Computed values

compound; symmetry; case; functional; result
triclinic CaGe₂O₅; -; ε_biax = -2.25% in the (001) plane; HSE06; "calculated lowest direct band-gap energy E_dir 4.917 eV; E_strain 10.75 meV per atom; average in-plane stress (σxx + σyy)/2 (tensile > 0) -6.539 GPa"
CsRbAgAs; P21/m; on the lattice of CsRbAgSb; TASK; calculated lowest direct band-gap energy E_dir 2.129 eV